Task: estimate the rev-vdW-DF2 result for the CF₂/Co(0001) adsorption system.
Answer: nearest-neighbour C_ads–Co_surf distance 1.93 Å and longest F-C bond length in the adsorbate 1.38 Å